First-principles data

* clean Cu(111), surface Cu atom (bonded to 9 Cu, and to Hf of the adsorbate; 0.1 Å below the adsorbate-free surface's top heavy atom; one of 2 alike) beside intact adsorbed HfF4, areal coverage of 1.14 per square nanometer: PBEsol ΔSCF on r2SCAN+rVV10 geometries (remark: its lab check passed, but had no case like this) copper 2p3/2 electron binding energy below the Fermi level after calibration against a single experimental peak 932.79 eV, Cu 2p3/2 BE shift from the substrate signal -0.03 eV